An In atom (bonded to 5 O and 1 H; to 5 O without the defect; 1.94 Å from the defect) at an O vacancy holding one H (charge +1; as H on metal; the missing O was bonded to 1 In, 1 Ga and 1 Zn; nearest metals Zn at 1.8 Å, In at 2.0 Å, Ga at 2.8 Å, Zn at 3.0 Å and Zn at 3.3 Å) in amorphous InGaZnO4 with a low mass density of 5.24 g cm⁻³ was studied in HSE06 on r²SCAN geometries (remark: such values missed their lab check, which had only other elements; a learned potential made the glass; the structure isn't a minimum in HSE06), where its C_Q (e²qQ/h) of ¹¹⁵In equals -194 MHz.

Within LAK on r²SCAN geometries, an O atom (bonded to 3 In and 1 Zn; 2.71 Å from the defect) at interstitial H (charge -1; as H on metal; nearest metals Zn at 1.6 Å, Zn at 1.7 Å, In at 2.7 Å, Zn at 2.7 Å and In at 2.8 Å) in amorphous InZnO_x (In/Zn = 1/3) (remark: such values missed their lab check; a learned potential made the glass; usually not the lowest form at this charge) is found to have a nuclear quadrupole coupling constant C_Q of ¹⁷O of 2.65 MHz.

Within RPBE, an ordered alloy with Sn substituting for 1 of 8 Al atoms in aluminium nitride [P63mc] (hexagonal wurtzite, P3m1-symmetric Al7SnN8 cell with no net charge, shear deformation in the (10-10)[-12-10] system, otherwise stress-free) (remark: not checked against measurements; earlier instabilities weren't tested) is found to have an ideal shear strength (ISS) taken as the first peak in true stress of 15.9 GPa, an engineering shear strain γ at the ideal shear strength of 24.5 % and an ideal shear strength change (τ_alloy − τ_host)/τ_host of -11.4 %.

Within B2GP-PLYP-D3(BJ)//ωB97X-D3(BJ), the gas-phase dissociative ionization e⁻ + MoCl3(NMe2) → MoCl2(NMe2)⁺ + Cl + 2 e⁻ (remark: not checked against measurements; spin-contaminated) is found to have a reaction threshold energy from thermochemistry at 0 K of 11.18 eV.

gaseous AsOF2 (name: difluorooxoarsenic) was studied in PBE0-D3(BJ)//ωB97X-D3(BJ) (remark: not checked against measurements), where its vertical ionization potential equals 12.04 eV, its adiabatic ionisation potential (AIP) equals 11.06 eV, its vertical first electron affinity equals 3.59 eV, its EA_ad equals 3.92 eV and its anion vertical electron detachment energy (VEDE) equals 4.20 eV.

Within rev-vdW-DF2//r²SCAN+rVV10, the reaction [C5H7O2]* + HfI4 → I* + [C5H7O2]HfI3 at a full inhibitor layer of acetylacetone (enol) (bound by Hacac + NH2* → C5H7O2* + NH3; 3.4 per nm²) on a-Si3N4 with 4.3 NH2/nm² and 4.3 NH/nm² (surface cell area 1.16 nm²) (remark: not checked against measurements; a higher saddle may lie on the way; its edge-sharing tetrahedra may be unusually reactive; one patch of a glass that a learned potential made; the slab has a lower form) is found to have an energy of the transition state with respect to the separated reactants of 2.47 eV and an ETS − EIS, with the adsorbed state as initial state (IS) of 3.84 eV.

A complex of a Ge-on-Si substitution and a N-on-O substitution in low quartz (silicon(IV) oxide) (charge +1, spin 1, about C1 symmetry, nucleus: Si with 3 O at 1.58 Å and 1 N at 1.81 Å, 1.81 Å from the atom with the most spin) was studied in DD-PBE0 on HSE06 geometries (remark: the isotropic part lacks core polarization), where its A_iso(²⁹Si) equals 21.3 MHz and its ²⁹Si anisotropic hyperfine parameter b (with A∥ = a + 2b) equals -0.49 MHz.

Within HSE06, monoclinic HfO2 of space group P21/c doped with Gd (6.25% of cation sites) and Ce (3.12% of cation sites), compensated by vacancies on 1.56% of O sites (zero external stress, random alloy modelled by one Hf29Gd2CeO63 SQS) (remark: not checked against measurements) is found to have a shortest lattice parameter of the pseudocubic cell of 5.161 Å, a pseudocubic lattice parameter bpc, with apc ≤ bpc ≤ cpc of 5.204 Å and a maximum pseudocubic lattice parameter of 5.323 Å.

C on N's site next to a vacancy of O in Si2N2O [Cmc21] (charge -1, atom: C with 3 Si at 1.75 to 1.76 Å, part of the defect) was studied in r2SCAN, where its ground-state q_Bader(C) equals -2.73 e.

A complex of a Si-on-C antisite and interstitial O in 4H-carborundum (4H polytype, charge +2, C1 symmetry, local vibrational mode: the highest of 5, mostly of atoms other than the defect's O and Si, in a phonon gap) was studied in RPBE at r²SCAN's lattice (remark: its lab check passed, but had no case like this), where its harmonic vibrational wavenumber equals 705 cm-1.

An In atom (neighbours O at 2.07, 2.08, 2.11, 2.14 and 2.19 Å; nearest metal Ga at 3.14 Å; 5.97 Å from the defect) at an O vacancy holding one H (charge 0; as H on metal; the missing O was bonded to 1 In and 2 Ga; nearest metals In at 2.0 Å, Zn at 2.2 Å, In at 3.1 Å, Ga at 3.2 Å and Ga at 3.2 Å) in amorphous In-Ga-Zn oxide (In:Ga:Zn = 2:3:1) was studied in LAK on r²SCAN geometries (remark: not checked against measurements; a learned potential made the glass; the isotropic part lacks core polarization; this form is never the stable one in HSE06), where its A_iso(¹¹⁵In) equals 24.1 MHz, its weakest principal hyperfine coupling to the indium-115 nucleus equals 22.5 MHz, its ¹¹⁵In hyperfine coupling tensor principal component (intermediate in magnitude) equals 24.0 MHz and its largest-magnitude eigenvalue of the In-115 hyperfine matrix equals 25.8 MHz.

Within rev-vdW-DF2, an adlayer of NH on Si-terminated Mo5Si3(110) (1.01 nm² cell) is found to have a work function for an areal density of 8.0 adsorbates per nm² of 2.36 eV, a Δq_Bader per adsorbate (mean, negative for electron gain) at 8.0 nm⁻² of -1.44 e, a work function for an areal density of 9.9 adsorbates per nm² of 2.19 eV and a Δq_Bader per adsorbate (mean, negative for electron gain) at 9.9 nm⁻² of -1.40 e.

4H-SiC (P63mc) with P on 2.08% of the C sites (1.0×10²¹ cm⁻³) (periodic array of neutral dopants, site beside 4 Si (hexagonal), at the undoped r2SCAN lattice, site symmetry 3m, no spin-orbit coupling) was studied in r2SCAN (remark: the same calculation in HSE06 missed its lab check; another form is close in energy, and other methods may prefer it), where its calculated electron-induced band gap change in the pristine host (jellium model, equal carrier density) equals -0.009 eV, its optical effective mass m*_opt of the dopant-free host with as many extra electrons and a uniform neutralizing background equals 0.429 m_0 and its unscreened free-carrier plasma energy of the undoped crystal with as many electrons and a uniform neutralising background equals 1.80 eV.

Within r²SCAN+rVV10, a freestanding HfO2 membrane with (100) faces and 8 cation layers, derived from the tetragonal P42/nmc polymorph (hkl in the 3.6 × 3.6 × 5.2 Å cell setting, 3 HF/37 Å² adsorbed on each face) (remark: not checked against measurements; it may have no barrier to the lower form; only metastable) is found to have a surface energy per unit area (mean of both faces, relative to the crystal and free HF at 0 K) of -0.73 J m⁻², a relative energy (references: bulk monoclinic P21/c and free HF, 0 K) of -83.1 meV per cation and an E − E_min (E_min: lowest energy found for this film) of 77 meV per cation.

Within r²SCAN+rVV10, a single Mo adatom on Mo(110) at −3% biaxial strain is found to have a nearest-neighbour distance to Mo at the saddle point for the most facile hop of 2.34 Å, a perpendicular height at the transition state for the most favourable hop, referenced to the clean surface's highest atom of 1.87 Å, an atoms-in-molecules (AIM) charge at the saddle point of the minimum-barrier hop of -0.04 e and an unsigned Hirshfeld spin moment of the adatom in the transition state for the easiest hop of 0.00 Bohr magnetons.

The reaction Si-CH3 + H2 → Si-H + CH4 of one molecule with one Si-CH3 bond in hydrogenated amorphous silicon carbide (SiC:H) with 42% H (modelled as Si40C44H60) (at one 1.86 Å bond picked as typical, with the attacked Si bonded to 4 C, and the leaving C to 3 H and 1 Si at angles of 107°, 113° and 114° to the bond) was studied in r²SCAN+rVV10 (remark: this method missed its lab check on reaction energies; the glass is a bond-switching model), where its Gibbs energy of reaction ΔrG (25 °C, by-product as a free gas, all partial pressures 1 bar) equals -0.16 eV, its Gibbs energy of reaction ΔrG (400 °C, by-product as a free gas, all partial pressures 1 bar) equals -0.22 eV and its Gibbs energy of reaction ΔrG (900 °C, by-product as a free gas, all partial pressures 1 bar) equals -0.23 eV.

Within r2SCAN, an O atom (bonded to 2 In and 2 Zn; to 2 In and 1 Zn without the defect; 3.42 Å from the defect) at interstitial H (charge -1; as a hydroxyl; nearest metals Zn at 2.5 Å, Ga at 2.5 Å, Zn at 2.5 Å, In at 2.6 Å and In at 2.8 Å) in amorphous In-Ga-Zn-O (In:Ga:Zn = 3:1:1) (remark: such values missed their lab check; a learned potential made the glass; it may ionize in a larger cell; metals trap two of the electrons, and in HSE06 such forms are almost never as stable as charge +1; includes a lasting rearrangement of the glass) is found to have a nuclear quadrupole coupling constant C_Q of ¹⁷O of 3.59 MHz and an EFG asymmetry parameter η of 0.55.

Within r²SCAN+rVV10, the reaction Si-O + H2O → Si-OH + H-O of one molecule with one Si-O bond in phosphosilicate glass (P/Si molar ratio 0.125, simulated as Si32P4O74) (prior to exposure to the molecule, single site chosen for low TS energy: bond length 1.63 Å, attacked Si bound to 4 O, leaving O bound to 2 Si at 126° to the bond) (remark: the glass is a bond-switching model) is found to have an attacked-Si Bader charge of 3.26 e and a Bader charge of the leaving oxygen of -1.63 e.

Within CCSD(T)//ωB97X-D3(BJ), dissociative electron attachment to gas-phase GaCl2(AsH3) yielding Cl⁻ and GaCl(AsH3) (remark: not checked against measurements) is found to have a reaction threshold energy from thermochemistry at 0 K of -1.32 eV.

An Ag-on-Al substitution in cubic nickel monoaluminide [Pm-3m] (rich limits from the elemental reference phases or the onset of spontaneous vacancy formation, neglecting secondary compound phases) was studied in RPBE on r²SCAN geometries (remark: not checked against measurements), where its defect formation energy of dissolved Ag, Ni-rich chemical potentials, bulk Ag reference equals 0.47 eV and its defect formation energy of dissolved Ag, Al-rich chemical potentials, bulk Ag reference equals 1.51 eV.

Within PBE0-D3(BJ)//ωB97X-D3(BJ), the gas-phase dissociative ionization e⁻ + nPrCHO → CH3CH2CH2CO + H⁺ + 2 e⁻ (parent molecule: butanal) is found to have a reaction threshold energy from thermochemistry at 0 K of 17.28 eV.

Within r²SCAN + spin-orbit coupling + Boltzmann transport with a constant mean free path, half-Heusler MgPdSb [F-43m] (r2SCAN structure) (remark: the same calculation in r2SCAN missed its lab check) is found to have an apparent carrier concentration from the magnitude of the mean Hall coefficient at 295 K of 2.42 ×10²² cm⁻³ and a ratio of Hall mobility to mean free path (in nm) at 295 K of 2.18 cm² V⁻¹ s⁻¹.

Within ωB97X-D3(BJ), gaseous SiF2(NEt2)⁻ (singlet, anion of: (diethylamido)difluorosilicon) is found to have a Si–F distance (center to ligand) of 1.695 Å, a Si-N internuclear distance of 1.788 Å, an angle F-Si-F of 94 ° and a bond angle ∠(F–Si–N) of 99 °.

the fcc Cu(111) / 4 atomic planes of hcp Ti(0001) / hcp Ru(0001) junction (layers given from bottom to top, coincidence supercell of 19:13:16 surface cells, strain ≤ 2.4%, close-packed directions rotated by 10° then 14° from one crystal to the next) was studied in r²SCAN + Landauer transport (remark: this method missed its lab check on sharp joins of pure metals; an idealized interface), where its AR equals 4.10 fΩ m², its mean electron reflection probability for incidence from the lower Cu equals 81.6 %, its ⟨R⟩ for electrons impinging from the top Ru lead equals 87.6 % and its G/A (Landauer) equals 0.2061 ×10¹⁵ S/m².